First-principles data

| compound | symmetry | method | mean first-shell distance at the Te site [Å] |
|---|---|---|---|
| Al6Te7 | No. 11 | DFT-PBEsol | 2.791 |
| La4O3Te3 | No. 10 | DFT-PBEsol | 3.192 |